formula  space group  theory  remark  energy of mixing from Bi2Sn2O7 and Sb2Sn2O7 in the Fd-3m structure [meV/atom]
Bi3O14SbSn4  R-3m, rhombohedral  DFT-PBE  doubtful: the cell and its end members may not have kept one structure  -1.099